First-principles data

crystal, space group, system, functional, remark, result
ScSi, Cmcm, "interstitial O next to a vacancy of Sc, in a hole beside the vacant site", r2SCAN + defect scattering theory, not checked against measurements; another form may be the real one, "orientationally averaged specific residual resistivity (dilute limit) 67.8 μΩ cm per at.%; Δρ_0,a/c in the dilute limit 102 μΩ cm per at.%; Δρ_0,b/c in the dilute limit 85.6 μΩ cm per at.%; dilute-limit defect resistivity per at.% for current along c 15.9 μΩ cm per at.%"
tetragonal pentatungsten trisilicide, No. 140, "N at a vacancy of W near W on Si's site, replacing one 8h Si atom", PBEsol + defect scattering theory, not checked against measurements; spin-orbit coupling would change it, orientationally averaged specific residual resistivity (dilute limit) 86.6 μΩ cm per at.%
orthorhombic Cu3Al, No. 59, "C at a vacancy of Cu near Cu on Al's site, with the a axis shorter than b", RPBE + defect scattering theory, not checked against measurements; another form has nearly the same energy, orientationally averaged specific residual resistivity (dilute limit) 12.3 μΩ cm per at.%